Simulation summary

r²SCAN+rVV10 gives a freestanding HfO₂ membrane with (001) faces and 6 cation layers, derived from the polar oIII polymorph (Pca2_1) (1×2 slab, polar c axis, OH⁻ and H⁺ adsorbed on the positive and negative faces respectively, 1 of each per 52 Å² cell) (remark: not checked against measurements; includes the effect of the field from its faces' net charge) an excess stress per surface in the direction of the 5.01 Å cell edge (positive values tensile) of -1.41 N/m, an excess in-plane normal force per unit width per face perpendicular to the 5.01 Å cell edge (positive in tension) of 1.45 N/m and an excess shear stress per face along the 5.01 Å cell edge (absolute value) of 0.36 N/m.